Simulation summary

| Crystal | Space group | Case | Theory | Remark | Share of the ballistic conductance (layer 6 from the top) [%] |
|---|---|---|---|---|---|
| hexagonal Ru | P6₃/mmc, No. 194 | substrate-free layer, 0.7 nm thick, parallel to the (101̄0) plane, 6 atomic layers thick, both surfaces Ru-terminated and cut 0.78 Å above the subsurface layer, ordered H overlayer of 8.7 atoms nm⁻² on top, T = 300 K, current in the [12̄10] direction, atomic-sphere projection | r²SCAN | magnetic here, unlike the bulk, perhaps spuriously; functionals differ widely on its moments | 19.0 |